DFT results

antipolar orthorhombic (Pbca) Hf0.5Zr0.5O2 with Cd on 3.12% of the cation sites and compensating vacancies on 1.56% of the O sites, stress-free, one quasi-random Zr16Hf15CdO63 cell by r2SCAN+rVV10 (remark: not checked against measurements) -> total energy relative to the ferroelectric orthorhombic phase (Pca21) -14.8 meV per formula unit